Calculated properties

Crystal; Symmetry; System; Theory; Remark; Result
sinoite (disilicon dinitride oxide); -; (Al_Si–N_O) defect complex, charge 0, spin 1, about C1 symmetry, nucleus: Si with 4 N at 1.69 to 1.75 Å, 1.75 Å from the atom with the most spin; HSE; the isotropic part lacks core polarization; "isotropic ²⁹Si hyperfine coupling a 24.9 MHz; axial ²⁹Si hyperfine coupling b (A∥ = a + 2b) -0.51 MHz"
tantalum carbide (TaC); Fm-3m, no. 225; Br_i, ground-state configuration, Br kicks out C and occupies its site, 6 C + 6 Ta neighbours, host C off lattice sites, μ_Br from Br2(g); PBEsol on rescaled r2SCAN geometries; "not checked against measurements; the small cell strains the interstitial, raising its energy"; "solution energy (without zero-point energy) 10.35 eV; solution energy (with zero-point energy from r2SCAN) 10.39 eV"
α-cristobalite SiO2(101) with 4.9 single silanols per nm²; -; "band of the bend of CH bonded to two C (the 6th highest in wavenumber of 8 such; one mode per cell) at the reacting site after the step O-H* + SiPh(OMe)3 → O-SiPh(OMe)2* + MeOH, 1.6 nm² cell"; r2SCAN+rVV10; "such values missed their lab check in r2SCAN+rVV10; the product may have lower forms"; "harmonic wavenumber 873 cm-1; harmonic wavenumber with D in place of H 679 cm-1"
bimolecular oxidative-addition reaction between CuI(g) and CH3OH(g) producing CuH(CH3O)I(g); -; -; r2SCAN-D4//ωB97X-D3(BJ); the same calculation in ωB97M-V missed its lab check on activation energies; activation enthalpy at 298 K (from separated reactants, triplet path) 194.2 kJ/mol
the reaction MoI4* → MoI3* + I* on Si-terminated tetragonal MoSi2(112) precovered with 4.0 N(CH3)2 per nm²; -; 1.24 nm² cell; harmonic transition-state theory on r2SCAN+rVV10//rev-vdW-DF2; "the same calculation in rev-vdW-DF2 missed its lab check on clean surfaces' barriers; it may split as it lands; the saddle has no imaginary mode on a rigid slab; the layer rearranges into a higher form than its reference, and a lower one may exist; may be too fast, as any rise to the separated fragments isn't counted"; "log10 of the forward rate constant in s⁻¹ (200 °C) 5.7; log10 of the forward rate constant in s⁻¹ (300 °C) 6.8; log10 of the forward rate constant in s⁻¹ (400 °C) 7.5"
H-Si(111) surface with each top Si atom singly terminated; -; etch step (*Si)SiBr3 + H(g) → *Si• + SiHBr3(g) (H• breaking the last Si-Si back bond), supercell cross-section 1.15 nm²; r2SCAN+rVV10; its k-points omit Γ, so the gap may be too wide; "highest occupied level of the slab (before the step, relative to vacuum) -5.34 eV; lowest unoccupied level of the slab (before the step, relative to vacuum) -3.91 eV; highest occupied level of the slab (after the step, with any gaseous product gone, relative to vacuum) -5.06 eV; lowest unoccupied level of the slab (after the step, with any gaseous product gone, relative to vacuum) -3.96 eV"
unfunctionalized MgO(100); -; ordered monolayer of the carboxylic acid C11H5F17O2 (R-COOH → RCOO* + H*, R = 1H,1H,2H,2H-perfluorodecyl, H* on a surface anion), 2.84 molecules/nm², 1 per cell; optB88-vdW on rev-vdW-DF2 geometries; not checked against measurements; reaction energy per molecule (from the uncoated surface and the gas, negative if favourable) -2.58 eV
gallium antimonide (GaSb); -; (Ga_Sb–H_i) defect complex, global-minimum configuration found for each charge state; DD-r2SCAN; not checked against measurements; "lowest principal value of the elastic dipole (positive if it expands the crystal) (charge -1, Fermi level at the valence band top) -0.1 eV; middle principal value of the elastic dipole (positive if it expands the crystal) (charge -1, Fermi level at the valence band top) -0.1 eV; highest principal value of the elastic dipole (positive if it expands the crystal) (charge -1, Fermi level at the valence band top) 1.7 eV"
lone palladium adatom on monolayer MoTe2; -; -; transition-state theory on rev-vdW-DF2 with r2SCAN+rVV10's prefactor; the same calculation in r2SCAN+rVV10 missed its lab check on barriers; "rate per path of hopping in the easiest direction (25 °C) 360000 s⁻¹; rate per path of hopping in the easiest direction (100 °C) 9.7e+06 s⁻¹; rate per path of hopping in the easiest direction (250 °C) 4.2e+08 s⁻¹; rate per path of hopping in the easiest direction (400 °C) 3.4e+09 s⁻¹"
amorphous indium gallium zinc oxide with an atomic ratio of In:Ga:Zn = 4:1:1; -; "In atom (with a share of the trapped electrons; neighbours O at 2.18, 2.21, 2.21, 2.25 and 2.36 Å; nearest metal In at 2.89 Å; 3.93 Å from the defect) at interstitial H (charge -1; as a hydroxyl; nearest metals In at 2.6 Å, In at 2.7 Å, In at 2.8 Å, Zn at 3.2 Å and In at 3.2 Å)"; r2SCAN ΔSCF; "not checked against measurements; a learned potential made the glass; it may ionize in a larger cell; metals trap two of the electrons, and in HSE06 such forms are almost never as stable as charge +1; without the cell's charged background, about 0.2 eV higher per unit of positive charge"; core-level In 3d binding-energy shift (relative to its element's mean in the defect-free film) -0.13 eV
dissociation of adsorbed CH3Br into adsorbed CH3 and Br on Mo/N-terminated β-Mo2N(001); -; -; r2SCAN+rVV10//rev-vdW-DF2; "the same calculation in rev-vdW-DF2 missed its lab check; a structure isn't fully relaxed; may include the slab's own magnetism"; "activation barrier from the adsorbed reactant 0.10 eV; energy of the transition state relative to the gas-phase reactant -0.84 eV"
isolated Cr(ads) at step B (triangular microfacet) of Pt(111); -; -; transition-state theory on RPBE with PBEsol's prefactor; "the same calculation in r2SCAN+rVV10 missed its lab check on barriers; the prefactor is assumed, and may be tenfold off"; "rate per path of descending the step by exchange (25 °C) 1e+06 s⁻¹; rate per path of descending the step by exchange (100 °C) 2e+07 s⁻¹; rate per path of descending the step by exchange (250 °C) 6e+08 s⁻¹; rate per path of descending the step by exchange (400 °C) 3.9e+09 s⁻¹"